compound  system  functional  remark  result
a 4-atom Al cluster on bare InP(110)  lowest form found, unreacted with the surface  HSE06+D3(BJ)//r2SCAN+rVV10  the same calculation in r2SCAN+rVV10 missed its lab check; may include a change of the surface itself; the intact adatom is only metastable; rests on an intact structure that is metastable against reacting with the surface; the flat form isn't level  −E_form per atom of the adsorbed cluster, relative to isolated adatoms (positive = stable) 0.53 eV
4-atom Mn cluster on the Ti(0001) surface  lowest-lying isomer found, unreacted with the support  RPBE  the same calculation in r2SCAN+rVV10 missed its lab check; rests on an intact structure that is metastable against reacting with the surface; the slab's magnetism may be an artefact; its magnetic state differs between methods  −E_form per atom of the adsorbed cluster, relative to isolated adatoms (positive = stable) 0.16 eV; detachment energy of one atom to an isolated adatom 0.14 eV; E_bind per atom, free-atom reference (positive = stable) 2.95 eV; E_2 + E_2 − E_N (adsorbed clusters, N the total number of atoms) 0.26 eV
Mn_5 supported on β-Si3N4 (10-10) with 4.5 NH2 per nm² and 4.5 NH per nm²  lowest-lying isomer found, unreacted with the support  DFT-PBEsol  the same calculation in r2SCAN+rVV10 missed its lab check  −E_form per atom of the adsorbed cluster, relative to isolated adatoms (positive = stable) 1.36 eV; E_bind per atom, free-atom reference (positive = stable) 2.04 eV; E_3 + E_2 − E_N (adsorbed clusters, N the total number of atoms) 2.79 eV
a 4-atom Bi cluster on monolayer 1T-SnS2  lowest form found, unreacted with the surface  DFT-PBEsol  the same calculation in r2SCAN+rVV10 missed its lab check; the intact adatom is only metastable  −E_form per atom of the adsorbed cluster, relative to isolated adatoms (positive = stable) 1.09 eV; detachment energy of one atom to an isolated adatom 1.69 eV
supported Ta_3 cluster on bare NiAl(110)  lowest-lying isomer found, unreacted with the support  r2SCAN+rVV10  this method missed its lab check  −E_form per atom of the adsorbed cluster, relative to isolated adatoms (positive = stable) 0.96 eV; detachment energy of one atom to an isolated adatom 2.10 eV; E_f/atom, referenced to the bulk metal 2.04 eV; E_bind per atom, free-atom reference (positive = stable) 6.26 eV
3-atom Ta cluster on the Pt(111) surface  lowest-lying isomer found, unreacted with the support  r2SCAN+rVV10  this method missed its lab check; rests on an intact structure that is metastable against reacting with the surface; the program warned about an electronic state  −E_form per atom of the adsorbed cluster, relative to isolated adatoms (positive = stable) -0.54 eV; detachment energy of one atom to an isolated adatom -0.66 eV; E_f/atom, referenced to the bulk metal 0.53 eV; E_bind per atom, free-atom reference (positive = stable) 7.77 eV
cluster of 2 Nb atoms on adsorbate-free Ge(100) in the p(2×2) buckled-dimer reconstruction  lowest-lying isomer found, unreacted with the support  r2SCAN+rVV10  this method missed its lab check; may include a change of the surface itself; rests on an intact structure that is metastable against reacting with the surface  −E_form per atom of the adsorbed cluster, relative to isolated adatoms (positive = stable) -0.27 eV; detachment energy of one atom to an isolated adatom -0.54 eV; E_f/atom, referenced to the bulk metal 1.32 eV; E_bind per atom, free-atom reference (positive = stable) 5.44 eV
supported Fe_2 cluster on bare AlN(10-10)  lowest-lying isomer found, unreacted with the support  r2SCAN+rVV10  this method missed its lab check  −E_form per atom of the adsorbed cluster, relative to isolated adatoms (positive = stable) 0.38 eV; detachment energy of one atom to an isolated adatom 0.76 eV; E_f/atom, referenced to the bulk metal 1.78 eV; E_bind per atom, free-atom reference (positive = stable) 3.10 eV
Ta_6 cluster on 1L-MoSe2  lowest-lying isomer found, unreacted with the support  r2SCAN+rVV10  this method missed its lab check; rests on an intact structure that is metastable against reacting with the surface  −E_form per atom of the adsorbed cluster, relative to isolated adatoms (positive = stable) 3.03 eV; E_f/atom, referenced to the bulk metal 2.77 eV; E_bind per atom, free-atom reference (positive = stable) 5.53 eV; E_4 + E_2 − E_N (adsorbed clusters, N the total number of atoms) 6.19 eV; E_3 + E_3 − E_N (adsorbed clusters, N the total number of atoms) 5.73 eV
Mn_6 on hydroxylated monoclinic HfO2(-111) (2.3 terminal, 2.3 bridging OH per nm²)  lowest-lying isomer found, unreacted with the support  r2SCAN+rVV10  this method missed its lab check; rests on an intact structure that is metastable against reacting with the surface  −E_form per atom of the adsorbed cluster, relative to isolated adatoms (positive = stable) 0.69 eV; detachment energy of one atom to an isolated adatom 1.09 eV; E_bind per atom, free-atom reference (positive = stable) 2.05 eV; E_4 + E_2 − E_N (adsorbed clusters, N the total number of atoms) 0.76 eV; E_3 + E_3 − E_N (adsorbed clusters, N the total number of atoms) 1.33 eV
a 2-atom Fe cluster on α-cristobalite SiO2(101) with 2.4 OSiMe3 and 2.4 OH per nm²  lowest form found, unreacted with the surface  DFT-PBEsol  the same calculation in r2SCAN+rVV10 missed its lab check; may include a change of the surface itself; an atom lies within the surface; rests on an intact structure that is metastable against reacting with the surface; the flat form isn't level  −E_form per atom of the adsorbed cluster, relative to isolated adatoms (positive = stable) 1.32 eV; detachment energy of one atom to an isolated adatom 2.64 eV; E_f/atom, referenced to the bulk metal 3.68 eV; E_bind per atom, free-atom reference (positive = stable) 1.98 eV
a 4-atom In cluster on bare WC(0001), ending in W  lowest form found, unreacted with the surface  DFT-PBEsol  the same calculation in r2SCAN+rVV10 missed its lab check; a larger cell may hold a lower, longer shape  −E_form per atom of the adsorbed cluster, relative to isolated adatoms (positive = stable) 0.43 eV; detachment energy of one atom to an isolated adatom 0.62 eV; E_bind per atom, free-atom reference (positive = stable) 3.39 eV; E_2 + E_2 − E_N (adsorbed clusters, N the total number of atoms) 0.78 eV